{"formula": "Pb4CdSTe4", "sg": "R-3m, No. 166", "case": "-0.8% isotropic strain within the (0001) plane", "xc": "r2SCAN meta-GGA", "lowest zone-centre optic mode frequency (negative when imaginary) [1/cm]": 28.95}
{"formula": "ordered Zn0.2Hg0.8S0.2Se0.8", "sg": "Imm2, No. 44", "xc": "DFT (PBEsol)", "lowest zone-centre optic mode frequency (negative when imaginary) [1/cm]": 15.28}
{"formula": "LaInSi2", "sg": "P-3m1, No. 164", "xc": "HSE06 hybrid DFT", "lowest zone-centre optic mode frequency (negative when imaginary) [1/cm]": 61.02}
{"formula": "ordered YHf0.75Zr0.25As", "sg": "C2/m, No. 12", "xc": "PET-OMat-S (machine-learned potential)", "lowest zone-centre optic mode frequency (negative when imaginary) [1/cm]": 48.34}
{"formula": "In4AlPBi4", "sg": "I-4m2, No. 119", "xc": "PET-OMAD-S (machine-learned potential)", "remark": "metallic, and in good metals electrons carry most of the heat; the lattice part leaves out scattering by electrons, so may be too high", "lowest zone-centre optic mode frequency (negative when imaginary) [1/cm]": 26.06, "directionally averaged lattice thermal conductivity κL at 300 K [W/m·K]": 2.086, "lattice thermal conductivity perpendicular to the c axis at 300 K [W/m·K]": 2.363, "average lattice thermal conductivity of the isotopically pure crystal at 300 K [W/m·K]": 2.086}
{"formula": "Co3Ga2B2", "sg": "Cmmm", "xc": "PET-OMat-S (machine-learned potential)", "lowest zone-centre optic mode frequency (negative when imaginary) [1/cm]": 71.78}
{"formula": "ordered Zn0.4Cd0.6S0.2Se0.8", "sg": "Imm2, No. 44", "xc": "Stillinger-Weber (force field)", "lowest zone-centre optic mode frequency (negative when imaginary) [1/cm]": 65.31}
{"formula": "Mo3Ag", "sg": "Immm, No. 71", "xc": "EAM (force field)", "remark": "doubtful: it relaxed to a cell whose proportions differ from the given one's by over 8%", "lowest zone-centre optic mode frequency (negative when imaginary) [1/cm]": 124.5}
{"formula": "wurtzite ZnTe", "sg": "P63mc", "case": "+1% biaxial strain in the (11-20) plane", "xc": "bond-order (force field)", "lowest zone-centre optic mode frequency (negative when imaginary) [1/cm]": 56.37}
{"formula": "ZrPt2S2Se4", "sg": "P3m1, No. 156", "case": "shear strain of +4.5% between the [11-20] and [1-100] directions", "xc": "rVV10", "lowest zone-centre optic mode frequency (negative when imaginary) [1/cm]": 23.63}
{"formula": "Sc2Zn", "sg": "I4/mmm, No. 139", "xc": "PET-OMAD-S (machine-learned potential)", "lowest zone-centre optic mode frequency (negative when imaginary) [1/cm]": 174.1}
{"formula": "Ga2AlBN4", "sg": "P-42m, No. 111", "xc": "PBEsol+D3", "lowest zone-centre optic mode frequency (negative when imaginary) [1/cm]": 198.6}
{"formula": "ordered Cd0.6Hg0.4Se0.4Te0.6", "sg": "R3m, No. 160", "xc": "MACE-MPA-0+D3(BJ) (machine-learned potential)", "lowest zone-centre optic mode frequency (negative when imaginary) [1/cm]": 16.40}
{"formula": "AgBSe2", "sg": "Cc, No. 9", "case": "at 2 GPa", "xc": "DFT (PBEsol)", "lowest zone-centre optic mode frequency (negative when imaginary) [1/cm]": 38.79}
{"formula": "InGa3P3Bi", "sg": "R3m, No. 160", "xc": "r2SCAN meta-GGA", "lowest zone-centre optic mode frequency (negative when imaginary) [1/cm]": 34.21}
{"formula": "CuHg2BS4", "sg": "I-4", "case": "+1.5% uniaxial strain along [100], other dimensions held", "xc": "PET-OMat-S (machine-learned potential)", "lowest zone-centre optic mode frequency (negative when imaginary) [1/cm]": 35.37}